First-principles data

| crystal | space group | case | method | result |
|---|---|---|---|---|
| Ag3ZnAl6 | P-3m1 | neutral Al monovacancy (V_Al) (site 1 of 3), 40-atom cell, from the pure elements | DFT-r2SCAN | E_f 0.96 eV |
| YNi4As2 (001) | P4_2/mnm | 7.5 Å film | DFT-r2SCAN | nearest-neighbor distance averaged over all atoms 2.398 Å; vertical distance between the film's topmost and bottommost nuclei 5.898 Å; separation of the closest pair of atoms 2.281 Å |